Computed values

1. tetragonal lead titanium oxide (space group P4mm), fluorine substituting for oxygen (FO), Wyckoff 1b site, 1-fold coordinated by Ti, mean neighbour distance 1.76 Å: DFT-HSE06 nearest-neighbor F-Ti distance (charge state +1) 1.89 Å, fluorine displacement from the lattice site in the +1 charge state 0.19 Å, nearest-neighbor F-Ti distance (charge state 0) 2.02 Å, fluorine displacement from the lattice site in the 0 charge state 0.04 Å